Simulation summary

hexagonal Mo3As2P in P-62c was studied in r2SCAN, where its heat of formation equals -0.40 eV/atom.

tetragonal CsLiCdTe2 in I-4m2 was studied in RS-DDH, where its calculated energy gap equals 2.54 eV.

monoclinic Na2YBiTe4 in P2/m was studied in GW (G0W0@r2SCAN), where its calculated energy gap equals 2.16 eV.

Nb2O5 in Pmmn was studied in HSE06+D3(BJ), where its highest Gamma-point phonon wavenumber of the calculated cell equals 1014 1/cm.